non-crystalline In–Ga–Zn oxide with [In]:[Ga]:[Zn] = 3:2:1, O atom (bonded to 3 In at 2.07 to 2.18 Å), defect-free, quenched sample 6 / r2SCAN meta-GGA (remark: such values missed their lab check; a learned potential made the glass) / ¹⁷O quadrupole coupling constant (C_Q): 5.20 MHz / asymmetry η_Q of the quadrupole coupling tensor: 0.53
amorphous In-Zn oxide (In:Zn = 2:1), O atom (bonded to 2 In and 2 Zn; 2.78 Å from the defect) at an O vacancy holding one H (charge +1; as H on metal; the missing O was bonded to 4 In and 1 Zn; nearest metals Zn at 2.1 Å, In at 2.3 Å, In at 2.3 Å, In at 2.5 Å and In at 2.7 Å) / r2SCAN meta-GGA (remark: such values missed their lab check; a learned potential made the glass) / ¹⁷O quadrupole coupling constant (C_Q): 2.22 MHz / asymmetry η_Q of the quadrupole coupling tensor: 0.81
glassy Ga2O3, O atom (bonded to 3 Ga; 2.71 Å from the defect) at an O vacancy (charge 0; the missing O was bonded to 3 Ga; nearest metals Ga at 1.4 Å, Ga at 1.6 Å, Ga at 2.3 Å, Ga at 3.1 Å and Ga at 3.6 Å) / r2SCAN meta-GGA (remark: such values missed their lab check; a learned potential made the glass) / ¹⁷O quadrupole coupling constant (C_Q): 5.70 MHz / asymmetry η_Q of the quadrupole coupling tensor: 0.07
non-crystalline In–Ga–Zn oxide with [In]:[Ga]:[Zn] = 4:1:1, O atom (bonded to 2 In and 1 Ga; 2.95 Å from the defect) at interstitial H (charge -1; as H on metal; nearest metals Zn at 1.8 Å, In at 1.8 Å, Zn at 3.2 Å, Ga at 3.4 Å and Ga at 3.7 Å) / HSE06 on r2SCAN geometries (remark: such values missed their lab check; a learned potential made the glass; usually not the lowest form at this charge; includes a lasting rearrangement of the glass; the sign means little, as η is near 1) / ¹⁷O quadrupole coupling constant (C_Q): 3.50 MHz
a-Ga-Zn-O (cation ratio Ga:Zn = 2:1), O atom (bonded to 1 Ga and 2 Zn; 3.29 Å from the defect) at interstitial H (charge -1; as a hydroxyl; nearest metals Ga at 2.4 Å, Zn at 2.6 Å, Zn at 2.7 Å, Zn at 3.1 Å and Ga at 3.2 Å) / HSE06 on r2SCAN geometries (remark: such values missed their lab check; a learned potential made the glass; metals trap two of the electrons) / ¹⁷O quadrupole coupling constant (C_Q): 5.21 MHz
a-In-Ga-O (cation ratio In:Ga = 1:2), O atom (bonded to 1 In and 3 Ga; 3.11 Å from the defect) at interstitial H (charge -1; as a hydroxyl; nearest metals Ga at 2.5 Å, Ga at 2.6 Å, In at 2.8 Å, In at 3.0 Å and In at 3.1 Å) / HSE06 on r2SCAN geometries (remark: such values missed their lab check; a learned potential made the glass; metals trap two of the electrons, and in HSE06 such forms are almost never as stable as charge +1; includes a lasting rearrangement of the glass) / ¹⁷O quadrupole coupling constant (C_Q): 2.88 MHz
amorphous In-Zn oxide (In:Zn = 1:2), O atom (bonded to 2 In and 2 Zn; 3.07 Å from the defect) at an O vacancy holding one H (charge -1; as H on metal; the missing O was bonded to 5 Zn; nearest metals Zn at 1.8 Å, Zn at 1.9 Å, Zn at 2.1 Å, Zn at 2.2 Å and Zn at 2.3 Å) / HSE06 on r2SCAN geometries (remark: such values missed their lab check; a learned potential made the glass; it may ionize in a larger cell; metals trap two of the electrons, and in HSE06 such forms are almost never as stable as charge +1) / ¹⁷O quadrupole coupling constant (C_Q): -2.49 MHz
a-Ga-Zn-O (cation ratio Ga:Zn = 5:1), O atom (bonded to 3 Ga at 1.85 to 1.91 Å), defect-free, quenched sample 4 / r2SCAN meta-GGA (remark: such values missed their lab check; a learned potential made the glass) / ¹⁷O quadrupole coupling constant (C_Q): 5.49 MHz / asymmetry η_Q of the quadrupole coupling tensor: 0.12
amorphous In-Ga oxide (In:Ga = 2:1), O atom (bonded to 2 In and 2 Ga at 1.98 to 2.19 Å), defect-free, quenched sample 4 / HSE06 on r2SCAN geometries (remark: such values missed their lab check; a learned potential made the glass) / ¹⁷O quadrupole coupling constant (C_Q): 1.71 MHz
non-crystalline In–Ga–Zn oxide with [In]:[Ga]:[Zn] = 2:3:1, O atom (bonded to 3 Ga; 3.34 Å from the defect) at interstitial H (charge -1; as a hydroxyl; nearest metals Ga at 2.4 Å, Ga at 2.5 Å, In at 2.6 Å, Ga at 2.8 Å and In at 3.2 Å) / HSE06 on r2SCAN geometries (remark: such values missed their lab check; a learned potential made the glass; the structure isn't a minimum in HSE06; metals trap two of the electrons, and in HSE06 such forms are almost never as stable as charge +1) / ¹⁷O quadrupole coupling constant (C_Q): 6.25 MHz
non-crystalline In–Ga–Zn oxide with [In]:[Ga]:[Zn] = 2:1:3, O atom (bonded to 2 Ga and 1 Zn at 1.82 to 1.94 Å), defect-free, quenched sample 3 / HSE06 on r2SCAN geometries (remark: such values missed their lab check; a learned potential made the glass) / ¹⁷O quadrupole coupling constant (C_Q): 5.37 MHz
non-crystalline In–Ga–Zn oxide with [In]:[Ga]:[Zn] = 1:4:1, O atom (bonded to 3 Ga; to 1 In, 2 Ga and 1 Zn without the defect; 3.70 Å from the defect) at an O vacancy (charge +2; the missing O was bonded to 1 In, 1 Ga and 1 Zn; nearest metals Ga at 2.0 Å, Zn at 2.3 Å, In at 2.8 Å, Ga at 3.1 Å and Zn at 3.1 Å) / HSE06 on r2SCAN geometries (remark: such values missed their lab check; a learned potential made the glass; includes a lasting rearrangement of the glass) / ¹⁷O quadrupole coupling constant (C_Q): 4.32 MHz
amorphous In-Ga-Zn oxide (In:Ga:Zn = 1:3:6), O atom (bonded to 1 In and 3 Zn; 2.82 Å from the defect) at an O vacancy holding one H (charge +1; as H on metal; the missing O was bonded to 1 Ga and 3 Zn; nearest metals Zn at 1.6 Å, Ga at 2.3 Å, Zn at 2.5 Å, Ga at 3.0 Å and Zn at 3.2 Å) / LAK on r2SCAN geometries (remark: such values missed their lab check; a learned potential made the glass) / ¹⁷O quadrupole coupling constant (C_Q): -2.34 MHz
amorphous In-Zn oxide (In:Zn = 5:1), O atom (bonded to 3 In; 2.69 Å from the defect) at interstitial H (charge -1; as H on metal; nearest metals Zn at 1.7 Å, In at 2.2 Å, In at 2.4 Å, Zn at 3.1 Å and In at 3.1 Å) / LAK on r2SCAN geometries (remark: such values missed their lab check; a learned potential made the glass; usually not the lowest form at this charge; includes a lasting rearrangement of the glass) / ¹⁷O quadrupole coupling constant (C_Q): 4.91 MHz
a-Ga-Zn-O (cation ratio Ga:Zn = 1:1), O atom (bonded to 2 Ga and 1 Zn; 3.29 Å from the defect) at an O vacancy with one H 2.4 Å away (charge -1; as H on metal; the missing O was bonded to 1 Ga and 2 Zn; the metals nearest to the vacant site are Ga at 1.4 Å, Zn at 1.6 Å, Zn at 1.7 Å, Ga at 3.3 Å and Ga at 3.4 Å) / LAK on r2SCAN geometries (remark: such values missed their lab check; a learned potential made the glass; metals trap two of the electrons) / ¹⁷O quadrupole coupling constant (C_Q): 3.59 MHz
glassy In2O3, O atom (bonded to 3 In; 3.08 Å from the defect) at an O vacancy holding one H (charge +1; as H on metal; the missing O was bonded to 4 In; nearest metals In at 2.3 Å, In at 2.4 Å, In at 2.5 Å, In at 2.6 Å and In at 3.5 Å) / LAK on r2SCAN geometries (remark: such values missed their lab check; a learned potential made the glass) / ¹⁷O quadrupole coupling constant (C_Q): 5.31 MHz